Simulation summary

When tetragonal LiAgCdSiS₄ (space group I4̄) is calculated with r2SCAN+rVV10, the volume per atom is 21.4 Å^3/atom.
When orthorhombic ordered Cs₂Ba₀.₅Ca₀.₅H₄ (space group Cmmm) is calculated with an estimate of Ce³⁺'s light (r2SCAN+U ΔSCF and a learned potential's force constants, scaled to measurement), the estimated Ce³⁺ 5d→4f emission energy is 1.82 eV.
When HgCrO4 (space group Cmcm) is calculated with r2SCAN+U, the compression modulus is 49 GPa.
When rhombohedral NaNbTeO₆ (space group R3) is calculated with r²SCAN, the volume per atom is 12.3 Å^3/atom.
We ran r²SCAN on hexagonal SrTa₄O₁₁ (space group P6₃22) (spin-unpolarized) and found that its compression modulus is 188 GPa.
We ran r²SCAN on ThNiH3 (space group Cmcm) (remark: the magnetic order is undecided) and found that its largest atomic magnetic moment is 0.12 μB, its magnetization is 0.03 T, its magnitude of the spin polarisation P at the Fermi energy is 20 % and its FM stabilisation energy against the most favourable competing order is 0.0 meV per magnetic atom.
When AgHIF (space group Cmc21) is calculated with r2SCAN+rVV10, the theoretical density is 5.20 g cm⁻³, the E_hull (compound itself excluded from the hull) is 23 meV atom⁻¹ and the cohesive energy per atom is 2.91 eV per atom.
When the (011̄5) surface plane of rhombohedral LiAl₂TaO₆ (space group R3) is calculated with r²SCAN, the surface formation energy is 1.67 J/m².